- WRh3 (P63/mmc), (10-10) surface, 9.4 Å film: GGA-PBEsol γ_surf 2.83 J/m2
- (110) AsCs2F6Rb surface (Fm-3m), d_slab = 10.0 Å: HISS+SOC calculated band gap E_g 5.15 eV
- Al2InP2Sb (I-4m2): GW (G₀W₀@r2SCAN) calculated E_g (direct) 1.674 eV
- MgS4SnTl2 (I-42m), Ge_Sn center, on 1 of 4 sublattice sites: r²SCAN substitution energy E_sub 0.07 eV
- Co2NbTi2W (I4/mmm): r²SCAN density of states within about 0.4 eV of the Fermi energy 0.919 states/eV per atom, enthalpy of mixing ΔH_mix from the P4/mmm end members Ti3WCo2 and Nb3WCo2 28.26 meV per atom
- LaTiO3 (C2/m), (001) surface, 5.8 Å film: MGGAC calculated band gap E_g 0.42 eV [lab value: bulk LaTiO3 (phase not stated): band gap = 0.2 eV (antiferromagnetic insulating state, below 125 K)]
- barium stannate (R-3c): MACE-MPA-0+D3(BJ) (machine-learned potential) ΔH_f -2.46 eV atom⁻¹
- CuF5Hg (C2/m), Zn_Cu center, on 1 of 4 sublattice sites: LDA (remark: doubtful: it includes the strain energy of another functional's geometry) substitution energy E_sub -1.90 eV